First-principles data

Compound; Symmetry; Theory; Result
Y2O2Te; Fddd, orthorhombic; r2SCAN; "Y RMS displacement per axis at 298 K 0.079 Å; O RMS displacement per axis at 298 K 0.082 Å; Te RMS displacement per axis at 298 K 0.089 Å"
AgGa5S8; P-42m, tetragonal; r2SCAN; "Ag RMS displacement per axis at 298 K 0.157 Å; Ga RMS displacement per axis at 298 K 0.098 Å; S RMS displacement per axis at 298 K 0.101 Å"
K2Li14Pb3O14; Immm, orthorhombic; r2SCAN; "K RMS displacement per axis at 298 K 0.172 Å; Li RMS displacement per axis at 298 K 0.110 Å; Pb RMS displacement per axis at 298 K 0.067 Å; O RMS displacement per axis at 298 K 0.090 Å"
ScPt2Si; Cmcm, orthorhombic; r2SCAN; "Sc RMS displacement per axis at 298 K 0.077 Å; Pt RMS displacement per axis at 298 K 0.073 Å; Si RMS displacement per axis at 298 K 0.070 Å"
BaSrZn2O2Se2; P3m1; r2SCAN; "Ba RMS displacement per axis at 298 K 0.103 Å; Sr RMS displacement per axis at 298 K 0.098 Å; Zn RMS displacement per axis at 298 K 0.109 Å; O RMS displacement per axis at 298 K 0.103 Å; Se RMS displacement per axis at 298 K 0.096 Å"
NiP; Pbca, orthorhombic; r2SCAN; "Ni RMS displacement per axis at 298 K 0.071 Å; P RMS displacement per axis at 298 K 0.070 Å"
Co2GeO3; P-1, triclinic; r2SCAN+U; "Co RMS displacement per axis at 298 K 0.091 Å; Ge RMS displacement per axis at 298 K 0.084 Å; O RMS displacement per axis at 298 K 0.093 Å"
Li2(OH)I; Pnma, orthorhombic; r2SCAN; "Li RMS displacement per axis at 298 K 0.182 Å; O RMS displacement per axis at 298 K 0.156 Å; H RMS displacement per axis at 298 K 0.229 Å; I RMS displacement per axis at 298 K 0.178 Å"
SrPtTeO6; P312; r2SCAN; "Sr RMS displacement per axis at 298 K 0.084 Å; Pt RMS displacement per axis at 298 K 0.063 Å; Te RMS displacement per axis at 298 K 0.064 Å; O RMS displacement per axis at 298 K 0.088 Å"
zero-dimensional perovskite Cs4SnBr6; -; r2SCAN+rVV10; "Cs RMS displacement per axis at 298 K 0.185 Å; Sn RMS displacement per axis at 298 K 0.145 Å; Br RMS displacement per axis at 298 K 0.181 Å"
AgPtTeO6; C2/c, monoclinic; r2SCAN; "Ag RMS displacement per axis at 298 K 0.082 Å; Pt RMS displacement per axis at 298 K 0.065 Å; Te RMS displacement per axis at 298 K 0.066 Å; O RMS displacement per axis at 298 K 0.087 Å"
Cs2B6H6; Fm-3m; r2SCAN; "Cs RMS displacement per axis at 298 K 0.177 Å; B RMS displacement per axis at 298 K 0.172 Å; H RMS displacement per axis at 298 K 0.239 Å"
Bi2CuF12; P-1, triclinic; r2SCAN+rVV10; "Bi RMS displacement per axis at 298 K 0.104 Å; Cu RMS displacement per axis at 298 K 0.106 Å; F RMS displacement per axis at 298 K 0.139 Å"
In2TiO5; Pnma, orthorhombic; r2SCAN; "In RMS displacement per axis at 298 K 0.069 Å; Ti RMS displacement per axis at 298 K 0.063 Å; O RMS displacement per axis at 298 K 0.080 Å"
Ba4Ga6O12S; I-43m, cubic; r2SCAN; "Ba RMS displacement per axis at 298 K 0.108 Å; Ga RMS displacement per axis at 298 K 0.084 Å; O RMS displacement per axis at 298 K 0.125 Å; S RMS displacement per axis at 298 K 0.128 Å"
CaTi2O4; Cmcm, orthorhombic; r2SCAN+U; "Ca RMS displacement per axis at 298 K 0.072 Å; Ti RMS displacement per axis at 298 K 0.060 Å; O RMS displacement per axis at 298 K 0.071 Å"
CaAl2SiN4; Pmn2_1, orthorhombic; r2SCAN; "Ca RMS displacement per axis at 298 K 0.073 Å; Al RMS displacement per axis at 298 K 0.060 Å; Si RMS displacement per axis at 298 K 0.054 Å; N RMS displacement per axis at 298 K 0.065 Å"
LiP5; Pna2_1, orthorhombic; r2SCAN; "Li RMS displacement per axis at 298 K 0.255 Å; P RMS displacement per axis at 298 K 0.104 Å"
BaFe4O7; P6_3/m, hexagonal; r2SCAN+U; "Ba RMS displacement per axis at 298 K 0.092 Å; Fe RMS displacement per axis at 298 K 0.069 Å; O RMS displacement per axis at 298 K 0.086 Å"
CuScTe2; R3m, rhombohedral; r2SCAN+rVV10; "Cu RMS displacement per axis at 298 K 0.118 Å; Sc RMS displacement per axis at 298 K 0.103 Å; Te RMS displacement per axis at 298 K 0.098 Å"
MnGeS3; P2_1/c, monoclinic; r2SCAN+rVV10; "Mn RMS displacement per axis at 298 K 0.132 Å; Ge RMS displacement per axis at 298 K 0.117 Å; S RMS displacement per axis at 298 K 0.135 Å"
CsScGeS3; P2_1/m, monoclinic; r2SCAN+rVV10; "Cs RMS displacement per axis at 298 K 0.149 Å; Sc RMS displacement per axis at 298 K 0.100 Å; Ge RMS displacement per axis at 298 K 0.112 Å; S RMS displacement per axis at 298 K 0.104 Å"
YBiO4; P2/c, monoclinic; r2SCAN; "Y RMS displacement per axis at 298 K 0.069 Å; Bi RMS displacement per axis at 298 K 0.067 Å; O RMS displacement per axis at 298 K 0.087 Å"
CaMg5As4; P-3m1, trigonal; r2SCAN; "Ca RMS displacement per axis at 298 K 0.099 Å; Mg RMS displacement per axis at 298 K 0.110 Å; As RMS displacement per axis at 298 K 0.091 Å"